DFT results

We ran r2SCAN+rVV10 on the ligand transfer F* + SiCl3(CH3) → Cl* + SiFCl2(CH3), which hands Cl to a top Al atom (originally bonded to 4 F and 2 O) on non-crystalline AlOF (surface unit cell of 1.39 nm²) (remark: one site of one small amorphous model; the starting site has a lower form) and found that its Cl-Al distance at the transition state (a bond that the reaction forms) is 3.52 Å, its Si-F distance at the transition state (a bond that the reaction forms) is 2.06 Å, its Si-Cl distance at the transition state (a bond that the reaction breaks) is 2.19 Å, its F-Al distance at the transition state (a bond that the reaction breaks) is 3.42 Å and its lower bound on the transition state's imaginary frequency is 87 cm-1.